Simulation summary

1. triclinic tellurium tetrabromide (TeBr4) (P-1, triclinic), Li_i^0, calculated in a cell of 30 atoms: HLE17 net spin moment of the cell 1 μB, largest spin moment on one atom 0.426 μB
2. hcp Co (P63/mmc), As substituting for Co, 1 in 36: SOGGA (remark: doubtful) net spin moment of the cell 54.9 μB
3. CsScS2 (R-3m), Pb substituting for Sc, 1 in 7: DFT (r2SCAN) net spin moment of the cell 1 μB, largest spin moment on one atom 0.152 μB
4. monoclinic CoPb2TeO6 (C2/m, monoclinic), V_O^0 (site 2 of 2), calculated in a cell of 30 atoms: r2SCAN+rVV10 net spin moment of the cell 9 μB, largest spin moment on one atom 2.602 μB
5. orthorhombic Ga2GeO5 (Pnnm, orthorhombic), Cd_Ga (6-fold site), 1 in every 8 substituted: GAM (remark: doubtful: the moment doesn't fit the electron count, so bands are partly filled on this k-mesh) net spin moment of the cell 0.547 μB, largest spin moment on one atom 0.131 μB
6. InGa2As2Sb (I-4m2), Mg substituting for Ga, 1 in 10: SCAN0 (remark: doubtful) net spin moment of the cell 1 μB
7. trigonal In6PAs4Sb (P3m1, trigonal), V_In^0 (site 5 of 6), calculated in a cell of 36 atoms: DFT-PBEsol (remark: doubtful: the moment doesn't fit the electron count, so bands are partly filled on this k-mesh) net spin moment of the cell 0.554 μB, largest spin moment on one atom 0.088 μB
8. monoclinic Sc2Ba2O5 (Cm, monoclinic), N_O (4-fold site), 1 in every 20 substituted: DFT-PBEsol net spin moment of the cell 1 μB, largest spin moment on one atom 0.588 μB
9. tetragonal MnCs3H5 (I4/mcm, tetragonal), V_Mn^0, calculated in a cell of 36 atoms: mBEEF net spin moment of the cell 13 μB, largest spin moment on one atom 4.333 μB
10. cubic Cu3Gd3Sb4 (I-43d, cubic), Sb_Cu^0, calculated in a cell of 40 atoms: DFT (r2SCAN) (remark: doubtful) net spin moment of the cell 85.6 μB, largest spin moment on one atom 7.112 μB
11. monoclinic Ba6S5Te (C2/m, monoclinic), Bi_Te, 1 in every 4 substituted: DFT (r2SCAN) net spin moment of the cell 1 μB, largest spin moment on one atom 0.567 μB
12. orthorhombic calcium thiosilicate (Ca2SiS4) (Ama2, orthorhombic), Si_S^0 (5-fold site), calculated in a cell of 28 atoms: rev-vdW-DF2 net spin moment of the cell 2 μB, largest spin moment on one atom 0.425 μB
13. monoclinic monocalcium aluminate (CaAl2O4) (P21/m, monoclinic), Ta_Ca, 1 in every 4 substituted: DFT-PBEsol net spin moment of the cell 1 μB, largest spin moment on one atom 0.646 μB
14. hexagonal SiGe (P-6m2, hexagonal), V_Ge^0 (site 1 of 3), calculated in a cell of 36 atoms: DFT (r2SCAN) (remark: doubtful: the moment doesn't fit the electron count, so bands are partly filled on this k-mesh) net spin moment of the cell 1.372 μB, largest spin moment on one atom 0.123 μB
15. monoclinic SnGaMgN3 (Cc, monoclinic), V_Ga^0, calculated in a cell of 36 atoms: DFT (LDA) net spin moment of the cell 3 μB, largest spin moment on one atom 0.859 μB
16. wolframite-type MgMoO4 (P2/c), Ir substituting for Mg, 1 in 4: MVS net spin moment of the cell 1.001 μB, largest spin moment on one atom 0.332 μB
17. LiNbO3-type zinc metastannate (R3c, rhombohedral), Mn_Sn, 1 in every 8 substituted: LDA+U net spin moment of the cell 3 μB, largest spin moment on one atom 3.058 μB
18. Ruddlesden–Popper Ti2Sr3O7 (I4/mmm, tetragonal), Mo_Sr (12-fold site), 8.33% Mo-doped: DFT (r2SCAN) net spin moment of the cell 4 μB
19. alpha-lithium oxide, Re_Li, 2.5% Re-doped: DFT (r2SCAN) net spin moment of the cell 2 μB, largest spin moment on one atom 0.966 μB
20. triclinic Ga2Zn3CdAg2S8 (P1, triclinic), Cu_Zn (site 3 of 3), 1 in every 6 substituted: DFT-PBEsol (remark: doubtful: the moment doesn't fit the electron count, so bands are partly filled on this k-mesh) net spin moment of the cell 0.521 μB, largest spin moment on one atom 0.135 μB
21. hexagonal perovskite Ru2LaBa3O9, V_Ru^0, calculated in a cell of 30 atoms: DFT (r2SCAN) net spin moment of the cell 4 μB, largest spin moment on one atom 1.137 μB
22. orthorhombic Ni2CaO5 (Cmcm, orthorhombic), Cu_Ni, 25% Cu-doped: PBEsol+SOC (remark: not the ground state; doubtful) net spin moment of the cell 4.862 μB
23. Ag3VS3Se (R3m), Mg substituting for Ag, 1 in 12: r2SCAN+rVV10 net spin moment of the cell 1 μB, largest spin moment on one atom 0.858 μB
24. zinc silicate-V, Cu_Zn (site 2 of 3), 1 in every 8 substituted: BEEF-vdW net spin moment of the cell 0.999 μB, largest spin moment on one atom 0.619 μB